Simulation summary

Formula & Symmetry & System & Theory & Result \\
\hline
Pd4SiGe3 & P21/m & - & GGA-PBEsol & density of states within about 0.4 eV of the Fermi level 0.276 states/eV per atom \\
VZr2N3 & P-3m1 & - & PET-OMat-S (machine-learned potential) & bulk modulus 235 GPa \\
WTaCSi & P-1 & under +1.2% of biaxial strain in the (001) plane (on the ordered crystal's own axes) & GGA-PBEsol & density of states within about 0.4 eV of the Fermi level 0.411 states/eV per atom \\
Fe3CoB2 & Fmm2 & (110) surface, 7.2 Å film & DFT-LDA & magnetic moment 1.12 μB/atom \\